* PtAg3 (space group Pm-3m), P = 2 GPa: SevenNet-l3i5 (machine-learned potential) lowest zone-center optical phonon frequency (negative if imaginary) 116.2 cm^-1